Computed values

Q: What does r²SCAN+rVV10 give for a shorted metal-ferroelectric-metal structure of Pca2_1 Hf0.5Zr0.5O2(001) with Mo(110) as top and bottom electrodes (8 cation planes thick, ordered alloy, bcc Mo strained to fit the film, abrupt single-domain model, polarization counted from cubic fluorite, with La in place of all the outermost cations and 1/2 O removed for each outermost cation at its top interface, polarized toward the top interface, planes counted from the interface that the polarization points away from) (remark: not checked against measurements)?
A: The local cation–anion polar displacement normal to the interface at cation plane 2 is 0.26 angstrom, the local cation–anion polar displacement normal to the interface at cation plane 3 is 0.28 angstrom, the local cation–anion polar displacement normal to the interface at cation plane 4 is 0.28 angstrom, the local cation–anion polar displacement normal to the interface at cation plane 5 is 0.28 angstrom, the local cation–anion polar displacement normal to the interface at cation plane 6 is 0.27 angstrom and the local cation–anion polar displacement normal to the interface at cation plane 7 is 0.26 angstrom.

Q: What does r²SCAN+rVV10 give for a ferroelectric Pca2_1 Hf0.5Zr0.5O2(001) film sandwiched between Ti-terminated TiN(111) electrodes under short-circuit conditions (8 cation planes thick, ordered alloy, rock-salt TiN strained to fit the film, abrupt single-domain model, polarization counted from cubic fluorite, polarized from bottom to top, with one O vacancy in the outermost layer at the bottom interface, one per 79 Å², neutral cell, planes counted from the interface that the polarization points away from) (remark: not checked against measurements; the film became distorted at an interface)?
A: The local cation–anion polar displacement normal to the interface at cation plane 2 is 0.25 angstrom, the local cation–anion polar displacement normal to the interface at cation plane 3 is 0.26 angstrom, the local cation–anion polar displacement normal to the interface at cation plane 4 is 0.26 angstrom, the local cation–anion polar displacement normal to the interface at cation plane 5 is 0.26 angstrom, the local cation–anion polar displacement normal to the interface at cation plane 6 is 0.26 angstrom and the local cation–anion polar displacement normal to the interface at cation plane 7 is 0.18 angstrom.